Computed values

trigonal In$_4$Al$_2$N$_3$As$_3$ in P3m1 / r²SCAN / mean atomic volume: 19.7 A^3/atom
cubic PbSnS$_3$ in Pm$\bar{3}$m, P = 12 GPa / LDA / mean atomic volume: 21.0 A^3/atom